Calculated properties

La4BiSbTe2 in P2/m | r2SCAN+rVV10 | plasma frequency 3.71 eV | rms Fermi velocity 6.40 ×10⁵ m/s | resistivity times mean free path 23.5 ×10⁻¹⁶ Ω m² | lowest plasma frequency 3.60 eV | highest plasma frequency 3.83 eV | resistivity times mean free path along best axis 22.3 ×10⁻¹⁶ Ω m²
Au₄Cr in I4/m, #87 | r2SCAN meta-GGA | plasma frequency 4.71 eV | rms Fermi velocity 7.46 ×10⁵ m/s | resistivity times mean free path 17.7 ×10⁻¹⁶ Ω m² | lowest plasma frequency 4.39 eV | highest plasma frequency 5.29 eV | resistivity times mean free path along best axis 13.8 ×10⁻¹⁶ Ω m²
BiIn₅La₆ in Immm, #71 | r2SCAN meta-GGA | plasma frequency 3.19 eV | rms Fermi velocity 4.16 ×10⁵ m/s | resistivity times mean free path 22.2 ×10⁻¹⁶ Ω m² | lowest plasma frequency 2.84 eV | highest plasma frequency 3.44 eV | resistivity times mean free path along best axis 20.0 ×10⁻¹⁶ Ω m²
Zr3Nb2Ir3 in P63/mcm | r2SCAN meta-GGA | plasma frequency 3.40 eV | rms Fermi velocity 3.09 ×10⁵ m/s | resistivity times mean free path 14.9 ×10⁻¹⁶ Ω m² | lowest plasma frequency 2.45 eV | highest plasma frequency 4.76 eV | resistivity times mean free path along best axis 8.12 ×10⁻¹⁶ Ω m²
AlPd₈Mn₂ in C2/m, #12 | r2SCAN meta-GGA | plasma frequency 3.70 eV | rms Fermi velocity 5.12 ×10⁵ m/s | resistivity times mean free path 20.2 ×10⁻¹⁶ Ω m² | lowest plasma frequency 3.21 eV | highest plasma frequency 4.12 eV | resistivity times mean free path along best axis 16.7 ×10⁻¹⁶ Ω m²
Nb₂TaB₆ in P6/mmm, #191 | r2SCAN meta-GGA | plasma frequency 8.36 eV | rms Fermi velocity 8.73 ×10⁵ m/s | resistivity times mean free path 6.47 ×10⁻¹⁶ Ω m² | lowest plasma frequency 7.99 eV | highest plasma frequency 8.53 eV | resistivity times mean free path along best axis 6.12 ×10⁻¹⁶ Ω m²
Cu₉Mg₂Ca in R3̄m, #166 | r2SCAN meta-GGA | plasma frequency 5.50 eV | rms Fermi velocity 7.22 ×10⁵ m/s | resistivity times mean free path 12.4 ×10⁻¹⁶ Ω m² | lowest plasma frequency 4.79 eV | highest plasma frequency 6.71 eV | resistivity times mean free path along best axis 8.79 ×10⁻¹⁶ Ω m²
Au₄Pd₇Mg in P1̄, #2 | r2SCAN meta-GGA | plasma frequency 4.16 eV | rms Fermi velocity 4.64 ×10⁵ m/s | resistivity times mean free path 15.9 ×10⁻¹⁶ Ω m² | lowest plasma frequency 3.59 eV | highest plasma frequency 4.81 eV | resistivity times mean free path along best axis 13.0 ×10⁻¹⁶ Ω m²
MgHfCoPt in F-43m | r2SCAN meta-GGA | plasma frequency 4.05 eV | rms Fermi velocity 5.74 ×10⁵ m/s | resistivity times mean free path 18.0 ×10⁻¹⁶ Ω m²
Ir₂MoTi₃ in P4/mmm, #123 | r2SCAN meta-GGA | plasma frequency 3.18 eV | rms Fermi velocity 2.93 ×10⁵ m/s | resistivity times mean free path 16.7 ×10⁻¹⁶ Ω m² | lowest plasma frequency 2.72 eV | highest plasma frequency 3.38 eV | resistivity times mean free path along best axis 14.1 ×10⁻¹⁶ Ω m²
Ru2ZnGa2 in P4/mbm | r2SCAN meta-GGA | plasma frequency 0.52 eV | rms Fermi velocity 1.25 ×10⁵ m/s | resistivity times mean free path 255 ×10⁻¹⁶ Ω m² | lowest plasma frequency 0.49 eV | highest plasma frequency 0.57 eV | resistivity times mean free path along best axis 214 ×10⁻¹⁶ Ω m²
La₄SiBiSe₂ in P2/m, #10 | r2SCAN+rVV10 | plasma frequency 3.11 eV | rms Fermi velocity 6.20 ×10⁵ m/s | resistivity times mean free path 31.7 ×10⁻¹⁶ Ω m² | lowest plasma frequency 2.99 eV | highest plasma frequency 3.21 eV | resistivity times mean free path along best axis 30.3 ×10⁻¹⁶ Ω m²